Calculated properties

- Ga2InY2N5 (I4mm): DFT-PBEsol electron band mass 0.23 m_0
- alpha-manganese sulphate, +1.5% shear strain between [010] and [100]: DFT-r2SCAN electron band mass 1.66 m_0
- Zn5MgSeTe5 (P3m1): DFT-HSE06 electron band mass 0.13 m_0
- C3I3N3 (R-3c), at 3 GPa: SOGGA electron band mass 0.89 m_0
- yttrium fluoroselenide (YSeF) (C2/m): HSE06+D3(BJ) electron band mass 0.65 m_0
- LaNaK2F6 (P4/mcc): DFT-r2SCAN electron band mass 0.58 m_0
- MgBa4O5 (I4/m): BLYP (remark: doubtful) electron band mass 0.70 m_0
- C6H6N2O2Te (P-1), -1% biaxial strain in the (001) plane: r²SCAN+D3(BJ) electron band mass 2.26 m_0
- orthorhombic benzene (C6H6), +2.25% biaxial strain in the (010) plane, other dimensions held: r²SCAN+rVV10 electron band mass 1.76 m_0
- BaAs2O4 (R-3m): r²SCAN+D3(BJ) electron band mass 1.66 m_0
- SnLi8SiO8 (Amm2): DFT-r2SCAN electron band mass 0.69 m_0
- neon (Ne) (Fm-3m), at 4.5 GPa: revTPSS electron band mass 0.71 m_0 [experiment: Ne (solid, Fm-3m) at ambient pressure: electron mass 0.5 m_e (from Wannier series of methyl iodide impurity, impurity absorption spectra)]
- ZnS (P3m1), -1% biaxial strain in the (10-10) plane: DFT-r2SCAN electron band mass 0.20 m_0 [experiment: unstrained ZnS (phase not stated): electron mass 0.28 m_e (300 K)]
- Al5InAs5Sb (Cm): AM05 (remark: doubtful) electron band mass 0.11 m_0
- CrCa2O3I (P4/nmm): MGGAC electron band mass 2.63 m_0
- C5H4F2OS2 (C2/c): rVV10 (remark: doubtful) electron band mass 2.09 m_0
- InSiO3 (P-31m), on the lattice of InGeO3: DFT-PBEsol electron band mass 0.24 m_0
- IrTe6Br3 (R-3c), -0.75% uniaxial strain along [0001]: rev-vdW-DF2 electron band mass 0.30 m_0
- GeSc2S4 (C2/m): DFT-PBEsol (remark: doubtful) electron band mass 0.76 m_0
- HfZnN2 (I41/amd): DFT-r2SCAN electron band mass 0.39 m_0
- GaTlLi2Se4 (I-42m), +1.5% shear strain between [001] and [110]: DFT-HSE06 electron band mass 0.17 m_0
- hexagonal close-packed argon: vdW-DF3-opt2 electron band mass 0.55 m_0 [experiment: Ar (solid, Fm-3m): electron mass 0.45 m_e (from Wannier series of methyl iodide impurity, impurity absorption spectra)]
- LiICl2 (P63/mmc): DFT-HSE06 electron band mass 0.53 m_0
- orthorhombic beryllium silicon nitride, -0.5% biaxial strain in the (010) plane: TASK electron band mass 0.45 m_0